DFT results

rMS-RPBEl run on tetragonal ScLaMg6 (space group P4/mmm) finished: electronic density of states near the Fermi level (within about 0.4 eV) = 0.532 states/eV per atom
GAM run on monoclinic PtSn2S6 (space group C2/m), isolated sheet, 1 layer (remark: doubtful: it includes the strain energy of another functional's geometry) finished: heat of formation = -0.20 eV/atom
r2SCAN run on orthorhombic Zn2CdTe3 (space group Imm2) finished: average volume per atom = 30.6 Å^3/atom
HSE06 run on (10-11)-oriented hexagonal Rh3W surface (space group P63/mmc), 6.4 Å film finished: electronic density of states near the Fermi level (within about 0.2 eV) = 0.832 states/eV per atom